First-principles data

Compound & Space group & Method & Interlayer sliding barrier [meV/Å^2] & Energy barrier for interlayer sliding at the more resistant gap if two exist [meV/Å^2] \\
\hline
ClGaY & P-3m1 & r2SCAN+rVV10 & 1.81 & 1.81 \\